Simulation summary

We ran scalar-relativistic LDA on the K–Ir pair (neutral atoms, isolated) (lowest state found, referenced to the free atoms) (remark: not checked against measurements) and found that its two-body interaction energy at 0.3 Å separation is 8374.1 eV, its two-body interaction energy at 0.35 Å separation is 5610.2 eV, its two-body interaction energy at 0.4 Å separation is 3866.8 eV, its two-body interaction energy at 0.45 Å separation is 2720.7 eV, its two-body interaction energy at 0.5 Å separation is 1960.7 eV and its two-body interaction energy at 0.6 Å separation is 1087.9 eV.

We ran hybrid DFT (HSE06) on Ta on the Hf site (Ta_Hf) in HfO2 (hafnium(IV) oxide) (space group Pca21, no. 29) (N↑ − N↓ equivalent to 2 μB at q = -1 and 1 μB at q = -2) (remark: one charge is never the lowest (negative U); such energies were too low in their lab check) and found that its optical ionization energy (vertical) for electron detrapping from charge -2 is 2.43 eV and its vertical PL energy, valence band hole captured by the defect at q = -2 is 3.65 eV.

We ran LAK on alpha-ThSi2-type lanthanum disilicide (remark: not checked against measurements) and found that its ρλ along the a axis at constant λ is 14.2 ×10⁻¹⁶ Ω m², its ρλ along the c axis at constant λ is 15.8 ×10⁻¹⁶ Ω m² and its ρλ averaged over directions at constant λ is 14.7 ×10⁻¹⁶ Ω m².

We ran DFT (r2SCAN) on an O atom (bonded to 3 In and 1 Zn; 2.46 Å from the defect) at an O vacancy (charge +2; the missing O was bonded to 3 In and 1 Ga; nearest metals In at 2.2 Å, Ga at 2.4 Å, In at 2.4 Å, In at 2.6 Å and Ga at 3.4 Å) in InGaZnO4 (amorphous) (remark: such values missed their lab check; a learned potential made the glass) and found that its ¹⁷O quadrupolar coupling constant C_Q is 2.55 MHz and its asymmetry parameter η of the electric field gradient tensor is 0.67.

We ran r2SCAN+rVV10 on Zn-doped polar orthorhombic Hf0.5Zr0.5O2 (Pca2₁) with Zn on 6.25% of cation sites and charge-compensating vacancies on 3.12% of O sites (stress-free boundary conditions, one quasirandom Hf15Zr15Zn2O62 simulation cell, whole-cell polarization switching that swaps polar and spacer layers) and found that its mean anion displacement between the two polarization states, relative to the cations is 0.492 Å and its Z* of an anion averaged over its travel is -1.97 e.

We ran DFT (r2SCAN) on Co at a substitutional site (Co_Ti) in hexagonal close-packed titanium (remark: the same calculation in PBEsol missed its lab check) and found that its lowest principal elastic dipole moment (positive sign: defect expands the lattice) is -5.4 eV, its median of the three elastic dipole tensor eigenvalues (positive when the crystal tends to expand) is -5.0 eV and its highest principal component of the elastic dipole tensor, P_max (positive for expansion of the host) is -5.0 eV.

When one CO molecule in hydrogenated amorphous silicon nitride (SiN:H) with 20% H (modelled as Si44N62H26) (at one cell's lowest site, centred 2.99 Å from the nearest atom of the undisturbed glass, closest contact C to H 2.55 Å) is calculated with r2SCAN on r2SCAN+rVV10 geometries (remark: not checked against measurements; the glass is a bond-switching model; for the intact gas, which may also react with the glass), the binding energy of the dissolved species in the host (free gas as zero, negative if bound) is -0.21 eV.

We ran HSE06-D3(BJ)//r2SCAN+rVV10 on the etch reaction NiCl2(s) + 2 SMe2(g) → NiCl2(SMe2)2(g) of NiCl2 in its bulk form (space group R-3m) (remark: only r2SCAN+rVV10 has a lab check's verdict; another spin state is close in energy) and found that its overall reaction energy per atom removed is 0.36 eV.

We ran PBE0-D3(BJ)/SMD//B3LYP-D4 on the wet-etch step in which HF in water breaks the Ge-Si bond of the SiGe cluster model Ge(GeH3)2(OH)-SiH3 (adduct-free direct pathway, 1 M etchant, 3 added explicit waters) (remark: this method missed its lab check; the change with temperature is unreliable; ωB97M-V's barriers for Ge and SiGe are far above those from measured etch rates) and found that its log10 of the Eyring rate constant per bond (s⁻¹) at 80 °C and 1 M etchant is -11.0.

We ran HISS on Mg on the Si site (Mg_Si) in α-quartz silicon(IV) oxide (space group P3221, no. 154) (N↑ − N↓ equivalent to 1 μB at q = -1 and 0 μB at q = -2) (remark: the carrier changes its orbital on the way; from an extrapolated curve; such barriers missed their lab check, and real ones can be far lower) and found that its classical barrier for hole capture at charge state -2 (configuration-coordinate diagram) is 1.16 eV.

When a slab model of the orthorhombic Pca21 ZrO2 (100) surface (free-standing, 6 cation layers) (polar axis: c, biaxial strain: -3%, adsorbates: none) is calculated with r2SCAN+rVV10 (remark: not checked against measurements; the k-mesh can miss a band edge), the χ (bulk CBM, two-surface average) is 3.63 eV.

When the gas-phase reaction Ti(NEtMe)4 + H2S → Ti(NEtMe)3(SH) + HNEtMe is calculated with ωB97M-V//PBE0-D3(BJ) (remark: not checked against measurements), the ΔH_298K for the reaction is -40.6 kJ mol⁻¹, the Gibbs free energy of reaction at 298 K and 1 bar is -49 kJ mol⁻¹, the Gibbs free energy of reaction at 500 K and 1 bar is -57 kJ mol⁻¹ and the Gibbs free energy of reaction at 700 K and 1 bar is -64 kJ mol⁻¹.